{"formula": "Al2 Au1", "sg": "Fm3̄m", "case": "Co solute, rich limits set by the pure elements or spontaneous vacancies, ignoring other compounds", "xc": "RPBE on r2SCAN geometries", "remark": "the same calculation in r2SCAN missed its lab check", "equilibrium activation energy Q for diffusion via Al vacancies in the Au-rich limit, measured from its lowest-energy site [eV]": 2.23, "equilibrium activation energy Q for diffusion via Al vacancies in the Al-rich limit, measured from its lowest-energy site [eV]": 4.74}
{"formula": "4H-SiC (P63mc) doped with sulfur to 1.3×10²¹ cm⁻³ (2.78% of the carbon sites)", "case": "periodic array of neutral dopants, site beside 4 Si (hexagonal), at the undoped r2SCAN lattice, site symmetry m", "xc": "r²SCAN", "remark": "not checked against measurements; another form is close in energy, and other methods may prefer it", "Δc/c upon cell relaxation [%]": 0.493, "in-plane lattice strain (⊥ c) on relaxing the cell [%]": 0.496, "doping-induced linear strain coefficient β (ε = βN) [Å³]": 3.68, "calculated Eg(strained) − Eg(unstrained) for the dopant-induced lattice strain alone [eV]": 0.001}
{"formula": "gas-phase protolysis Pt(CH2CHCH2)2 + CH3C(O)OH → Pt(CH2CHCH2)(CH3C(O)O) + CH3CHCH2", "xc": "r2SCAN-D4//ωB97X-D3(BJ)", "remark": "the same calculation in ωB97M-V missed its lab check on transition metals' reaction enthalpies", "ΔrH(298 K) [kJ mol⁻¹]": -10.9}
{"formula": "Al3 In1 P4", "sg": "P4̄3m", "case": "substitutional manganese impurity at the aluminum site (Mn(Al)), an ordered alloy", "xc": "HSE", "remark": "this method missed its lab check on levels", "luminescence band width at 300 K for capture of an electron by the defect with charge 0 [eV]": 0.27}
{"formula": "amorphous In-Ga mixed oxide with a molar In-to-Ga ratio of 2:1", "case": "Ga atom (neighbours O at 1.88, 1.90, 1.95 and 2.18 Å; H at 1.68 Å; nearest metal In at 3.14 Å; 1.68 Å from the defect) at interstitial H (charge -1; as H on metal; nearest metals Ga at 1.7 Å, In at 1.9 Å, Ga at 3.0 Å, In at 3.2 Å and In at 3.4 Å)", "xc": "LAK on r2SCAN geometries", "remark": "such values missed their lab check; a learned potential made the glass; the structure isn't a minimum in HSE06; usually not the lowest form at this charge", "⁷¹Ga C_Q [MHz]": 27.7, "quadrupolar asymmetry parameter ηQ": 0.80}
{"formula": "alpha-BeO", "case": "boron–fluorine complex (B(Be)–F(O)), charge -2, C1 symmetry, atom: the defect's B, with 1 O and 4 Be as neighbours", "xc": "r²SCAN", "largest wavenumber from the one-atom partial Hessian (rest of the lattice frozen) [cm-1]": 888, "Einstein-oscillator wavenumber ν̃_E for one atom vibrating along its second-stiffest axis in an otherwise rigid lattice [cm-1]": 714, "lowest vibrational wavenumber from the single-atom partial Hessian (all other atoms frozen) [cm-1]": 526}
{"formula": "Hf₀.₇₅Zr₀.₂₅O₂:Mg (Pca2₁, 3.12% cation-site substitution, 1.56% of O sites vacant for charge balance)", "case": "stress-free, one quasi-random Hf23Zr8MgO63 cell", "xc": "r2SCAN+rVV10", "average Bader charge per Mg atom [e]": 1.77, "average Bader charge per Hf atom [e]": 2.73, "average Bader charge per Zr atom [e]": 2.68, "average Bader charge per O atom [e]": -1.37}
{"formula": "Pd at the Σ5 (310)[001] symmetric tilt grain boundary in fcc Ir", "case": "substituting for Ir 2.3 Å from the boundary plane, one solute atom per 0.94 nm²", "xc": "r²SCAN", "remark": "this method missed its lab check", "E_seg vs. substitutional solute in bulk Ir (E_seg < 0: segregation favored) [eV]": 0.00}
{"formula": "rutile MgF2", "sg": "P42/mnm", "case": "interstitial Ag, with the pure elements as reservoirs", "xc": "HSE", "remark": "a lower state may be missing; the guest may have taken a host atom's site; not checked against measurements", "energy of defect formation with the Fermi level at the gap centre [eV]": 4.18, "defect charge state q (EF at midgap) [e]": 1, "E_form at the VBM (q = +2) [eV]": -2.73, "E_form at the VBM (q = +1) [eV]": -0.55, "E_form at the VBM (q = -1) [eV]": 14.22}
{"formula": "Re", "sg": "P6₃/mmc", "case": "in shear on (0001) along [2-1-10], other stresses relaxed", "xc": "r²SCAN", "remark": "in r2SCAN the structure is unstable, or nearly so, even before it's strained", "true shear stress at a shear strain of 14% [GPa]": 16.8, "true shear stress at a shear strain of 17.5% [GPa]": 15.4}
{"formula": "amorphous In-Ga-Zn oxide (In:Ga:Zn = 2:1:2)", "case": "Zn atom (bonded to 4 O; 3.71 Å from the defect) at an O vacancy holding one H (charge +1; as H on metal; the missing O was bonded to 3 In and 1 Zn; nearest metals In at 1.8 Å, Zn at 2.0 Å, In at 2.2 Å, Ga at 3.5 Å and Zn at 3.7 Å)", "xc": "HSE06 on r2SCAN geometries", "remark": "such values missed their lab check; a learned potential made the glass; includes a lasting rearrangement of the glass", "nuclear quadrupole coupling constant C_Q of ⁶⁷Zn [MHz]": 25.0}
{"formula": "P substituting for Co at the Σ3 (112)[11̄0] symmetric tilt grain boundary of fluorite CoSi₂", "case": "0.96 solute atoms per nm²", "xc": "r²SCAN", "minimum P–Co separation [Å]": 2.23, "minimum P–Si separation [Å]": 2.38, "Q_Bader of solute P [e]": -1.46, "dilation normal to the GB plane relative to the clean GB [Å]": 0.05}
{"formula": "Cl on O's site in amorphous In2O3", "case": "mean over sites", "xc": "HSE", "remark": "a learned potential made the glass; not checked against measurements; a lower hop is often missed; one hop doesn't show how mobile it is", "lowest single-hop migration barrier of Cl, charge +1 [eV]": 1.11}
{"formula": "amorphous SiO2 with 4.1 OH per nm²", "case": "band of the rock of CH3 bonded to N (the 2nd highest in wavenumber of 4 such; one mode per cell) at the reacting site after the step O-H* + SiMe2(NMe2)2 → O-SiMe(NMe2)2* + CH4, 1.5 nm² cell", "xc": "rev-vdW-DF2", "remark": "such values missed their lab check in r2SCAN+rVV10; one small patch, and a learned potential made the glass; the product may have lower forms", "harmonic frequency [cm-1]": 1227}
{"formula": "As1 Ga1", "sg": "F4̄3m", "case": "vacancy on the As sublattice at the Ga core of the vacancy-type Frank partial, Burgers vector 1/3⟨111⟩, line along ⟨110⟩, fault plane (111), lowest core structure found, one defect per 16.0 Å of line", "xc": "r²SCAN", "remark": "not checked against measurements", "Fermi level above the bulk VBM at which the defect in the bulk changes between charge states +1 and -1 [eV]": 0.57, "Fermi level above the bulk VBM at which the defect in the bulk changes between charge states -1 and -3 [eV]": 0.81}
{"formula": "orthorhombic GeSe", "case": "silver interstitial (Agᵢ), with the pure elements as reservoirs", "xc": "rev-vdW-DF2 with HSE06 band edges", "remark": "a lower state may be missing; not checked against measurements", "energy of defect formation with the Fermi level at the gap centre [eV]": 1.23, "defect charge state q (EF at midgap) [e]": 1}